DFT results

AlN, silicon-for-nitrogen substitution, charge 0, spin 1/2, about C1 symmetry, nucleus: Al with 4 N at 1.87 to 1.90 Å, 4.84 Å from the atom with the most spin, mean of 2 alike by HSE (remark: rough, as it's sensitive to the k-mesh; the isotropic part lacks core polarization) => a_iso(²⁷Al) 5.12 MHz, ²⁷Al anisotropic hyperfine constant b (A∥ = a + 2b) 1.74 MHz
alpha-Al₂O₃, carbon–vacancy complex (C_O–v_O), charge -1, spin 1/2, about C1 symmetry, nucleus: Al with 5 O at 1.86 to 1.97 Å, with the most spin by DD-PBE0 on HSE06 geometries (remark: the isotropic part lacks core polarization) => a_iso(²⁷Al) 329 MHz, ²⁷Al anisotropic hyperfine constant b (A∥ = a + 2b) 20.2 MHz